DFT results

| Formula | Space group | Method | Result |
|---|---|---|---|
| Y2MnIr2 | Immm | DFT (r2SCAN) | average QTAIM atomic volume of Y 15.2 Å^3; average QTAIM atomic volume of Mn 15.9 Å^3; average QTAIM atomic volume of Ir 27.6 Å^3 |
| Cu5P | C2/m | DFT (r2SCAN) | average QTAIM atomic volume of Cu 11.0 Å^3; average QTAIM atomic volume of P 15.0 Å^3 |
| Ba2Ir2Al3 | C2/m | DFT (r2SCAN) | average QTAIM atomic volume of Ba 27.8 Å^3; average QTAIM atomic volume of Ir 35.9 Å^3; average QTAIM atomic volume of Al 12.2 Å^3 |
| BiNi2Te3 | C2/m | r2SCAN+rVV10 | average QTAIM atomic volume of Bi 27.0 Å^3; average QTAIM atomic volume of Ni 13.1 Å^3; average QTAIM atomic volume of Te 29.1 Å^3 |
| Y2W4Zn3C3 | C2/c | DFT (r2SCAN) | average QTAIM atomic volume of Y 14.3 Å^3; average QTAIM atomic volume of W 15.7 Å^3; average QTAIM atomic volume of Zn 17.3 Å^3; average QTAIM atomic volume of C 10.7 Å^3 |
| ZnTiSb(PO4)3 | R3c | DFT (r2SCAN) | average QTAIM atomic volume of Zn 9.8 Å^3; average QTAIM atomic volume of Ti 7.3 Å^3; average QTAIM atomic volume of Sb 16.0 Å^3; average QTAIM atomic volume of P 2.9 Å^3; average QTAIM atomic volume of O 14.6 Å^3 |
| Gd3WB7 | Cmcm | DFT (r2SCAN) | average QTAIM atomic volume of Gd 15.8 Å^3; average QTAIM atomic volume of W 13.8 Å^3; average QTAIM atomic volume of B 10.5 Å^3 |
| Sc2HfCo9 | R-3m | DFT (r2SCAN) | average QTAIM atomic volume of Sc 10.4 Å^3; average QTAIM atomic volume of Hf 14.2 Å^3; average QTAIM atomic volume of Co 13.6 Å^3 |
| Ba8N2S | C2/m | r2SCAN+rVV10 | average QTAIM atomic volume of Ba 59.9 Å^3; average QTAIM atomic volume of N 25.6 Å^3; average QTAIM atomic volume of S 37.1 Å^3 |
| Sr3Pd2Ag9 | Immm | DFT (r2SCAN) | average QTAIM atomic volume of Sr 19.2 Å^3; average QTAIM atomic volume of Pd 21.7 Å^3; average QTAIM atomic volume of Ag 23.0 Å^3 |
| In2SiS3 | P-1 | r2SCAN+rVV10 | average QTAIM atomic volume of In 28.1 Å^3; average QTAIM atomic volume of Si 5.6 Å^3; average QTAIM atomic volume of S 29.5 Å^3 |
| MnFe3Te4 | Cm | DFT (r2SCAN) | average QTAIM atomic volume of Fe 15.7 Å^3; average QTAIM atomic volume of Mn 14.3 Å^3; average QTAIM atomic volume of Te 38.8 Å^3 |
| Ca2Rh4GeAs3 | P-4m2 | DFT (r2SCAN) | average QTAIM atomic volume of Ca 13.2 Å^3; average QTAIM atomic volume of Rh 19.6 Å^3; average QTAIM atomic volume of Ge 16.1 Å^3; average QTAIM atomic volume of As 18.9 Å^3 |
| ZnRuTaO6 | P42nm | DFT (r2SCAN) | average QTAIM atomic volume of Zn 8.6 Å^3; average QTAIM atomic volume of Ru 9.7 Å^3; average QTAIM atomic volume of Ta 9.0 Å^3; average QTAIM atomic volume of O 12.1 Å^3 |
| Fe2Ni | Cmcm | DFT (r2SCAN) | average QTAIM atomic volume of Fe 11.2 Å^3; average QTAIM atomic volume of Ni 12.3 Å^3 |
| LaAgPF | P4/nmm | DFT (r2SCAN) | average QTAIM atomic volume of La 19.6 Å^3; average QTAIM atomic volume of Ag 17.5 Å^3; average QTAIM atomic volume of P 23.4 Å^3; average QTAIM atomic volume of F 12.6 Å^3 |
| TiTa3Mo4 | P4/mmm | DFT (r2SCAN) | average QTAIM atomic volume of Ti 10.2 Å^3; average QTAIM atomic volume of Ta 15.8 Å^3; average QTAIM atomic volume of Mo 18.4 Å^3 |
| La2Pd4Ge3P | P-4m2 | DFT (r2SCAN) | average QTAIM atomic volume of La 21.5 Å^3; average QTAIM atomic volume of Pd 19.5 Å^3; average QTAIM atomic volume of Ge 17.7 Å^3; average QTAIM atomic volume of P 18.0 Å^3 |
| CsRb2AsF6 | P21/c | DFT (r2SCAN) | average QTAIM atomic volume of Cs 35.9 Å^3; average QTAIM atomic volume of Rb 27.1 Å^3; average QTAIM atomic volume of As 11.1 Å^3; average QTAIM atomic volume of F 17.6 Å^3 |
| Ba2GdGaS5 | P-1 | r2SCAN+rVV10 | average QTAIM atomic volume of Ba 26.2 Å^3; average QTAIM atomic volume of Gd 16.9 Å^3; average QTAIM atomic volume of Ga 11.8 Å^3; average QTAIM atomic volume of S 31.1 Å^3 |
| NH4VBP2O8(OH) | P21/c | r2SCAN+U | average QTAIM atomic volume of N 15.4 Å^3; average QTAIM atomic volume of H 2.7 Å^3; average QTAIM atomic volume of V 7.9 Å^3; average QTAIM atomic volume of B 1.1 Å^3; average QTAIM atomic volume of P 2.7 Å^3; average QTAIM atomic volume of O 15.2 Å^3 |
| BaSrSi2 | Amm2 | DFT (r2SCAN) | average QTAIM atomic volume of Ba 30.1 Å^3; average QTAIM atomic volume of Sr 22.3 Å^3; average QTAIM atomic volume of Si 33.4 Å^3 |
| LuNbB4 | P6/mmm | DFT (r2SCAN) | average QTAIM atomic volume of Lu 12.2 Å^3; average QTAIM atomic volume of Nb 11.6 Å^3; average QTAIM atomic volume of B 9.0 Å^3 |
| La3NiIr2Zn3 | P-62m | DFT (r2SCAN) | average QTAIM atomic volume of La 20.8 Å^3; average QTAIM atomic volume of Ni 17.8 Å^3; average QTAIM atomic volume of Ir 26.2 Å^3; average QTAIM atomic volume of Zn 17.2 Å^3 |